According to r²SCAN+rVV10, the reaction O-SiH(NMe2)2* + H2O + H2O → O-SiH(NMe2)(OH)* + HNMe2 + H2O (co-reactant's ligand exchange; following O-H* + SiH(NMe2)3 → O-SiH(NMe2)2* + HNMe2; the grafted Si is bonded to one O of the surface) on OH-terminated α-cristobalite SiO₂(101), 4.9 single SiOH/nm² (1.63 nm² simulation cell) has a formed Si-O bond length in the final state (FS) of 1.63 Å.
According to r²SCAN+rVV10, the etch step (*Ge)2(*SiH)SiH + H2O2(g) → (*Ge)(*SiH)SiH(OH) + *Ge(OH) (H2O2 breaking the Si-Ge back bond; Ge in place of two of the site's Si neighbours) on Si(100)-(2×1), with one H on each dimer atom (1.18 nm² cell) has a d_Si-O (new bond, product) of 1.64 Å and a d_Ge-O (new bond, product) of 1.83 Å.